Calculated properties

BiCaO2Br (space group I4mm, #107) by mBJ -> calculated difference between the lowest direct gap and the fundamental band gap in mBJ 0.23 eV
dichromium nitride (space group Pnnm, #58) by PBE -> modulus of rigidity (G) 130.1 GPa, E 325 GPa [measured: Cr2N (hexagonal, P-31m): Young's modulus 313.8 GPa]
ordered Rb0.5K0.5FeS2 (space group C2, #5) by r²SCAN -> cell volume per atom 26.1 Å^3/atom
SnMgLi2 (space group Fm-3m, #225) by PBE -> cell volume per atom 18.7 Å^3/atom